First-principles data

## TaVW2 [Pmmm]
optB88-vdW results
ΔEf: -0.06 eV per atom

## CoPd₂Au₂Cu [Pm]
PET-OMat-S (machine-learned potential) results
ΔEf: 0.05 eV per atom

## Sn3As2 [Pn-3m]
DFT (PBEsol) results
mean atomic volume: 30.1 Å³/atom

## AlVS₄ [P-6m2], lattice fixed to that of CrVS₄
DFT-LDA results
net spin moment: 0.02 μB per atom

## CdHgSSe [R3m], under an applied pressure of 1 GPa
DFT (PBE) results
frequency of the lowest Γ-point optical mode (negative values denote imaginary frequencies): 26.34 1/cm

## AuPdSn₂ [P-3m1], lattice fixed to that of AuCuSn₂
DFT (PBE) results
density of states within about 0.2 eV of the Fermi energy: 0.468 states/eV per atom
average Fermi velocity: 8.083 10⁵ m/s

## HfSnSeS₃, nanosheet, in-plane uniaxial ε = -0.8%, ⊥ shortest lattice translation
DFT (PBE) results
a: 7.400 angstrom
lattice constant b: 12.94 angstrom
mean nearest-neighbor separation: 2.585 angstrom
thickness excluding van der Waals radii: 3.284 angstrom
minimum first-shell distance around Sn: 2.581 angstrom
longest Sn–X distance (X = first-shell neighbor): 2.685 angstrom

## RbLiPb₂Cl₆ [P4/mmm]
DFT (PBE) results
ΔEf: -1.41 eV per atom

## InGa₅N₆ [Cm]
revPBE results
hole effective mass (harmonic mean over directions): 0.421 mₑ

## MgZnO₂ [P-4m2]
RPBE results
mean atomic volume: 12.6 Å³/atom

## LiAg₂ [Fd-3m]
DFT (PBE) results
a: 7.806 angstrom
density: 6.218 g/cm3
mean nearest-neighbor separation: 2.919 angstrom
minimum first-shell distance around Li: 3.236 angstrom
longest Li–X distance (X = first-shell neighbor): 3.380 angstrom

## CoPtNi6 [P4/mmm]
DFT (PBEsol) results
mean atomic volume: 11.1 Å³/atom

## zinc-blende gallium antimonide [F-43m]
optB88-vdW results
HV (empirical estimate): 4.197 GPa
aggregate compressional wave velocity VP: 3.917 km/s
S-wave velocity of the polycrystalline material: 2.309 km/s
ΘD (elastic): 243.8 K
expt.: Knoop hardness = 4.48 GPa (sphalerite, varies by 0.27 GPa with indenter orientation), longitudinal speed of sound = 4.26 km/s (298 K), transverse speed of sound = 2.52 km/s, Debye temperature = 269 K (cubic, 300 K)

## SnReS₄ [P2/m], lattice fixed to that of SnReSe₄
rev-vdW-DF2 results
computed electronic band gap: 0.00 eV

## Al2Ir [I4/mcm], on the lattice of Al2Cu
DFT (PBE) results
mean nearest-neighbor separation: 2.542 angstrom
average nearest-neighbor distance at the 10-coordinate Ir site: 2.561 angstrom

## Ti₃ReSe₈ [P-6m2], under an applied pressure of 0.5 GPa
rev-vdW-DF2 results
mean atomic volume: 21.2 Å³/atom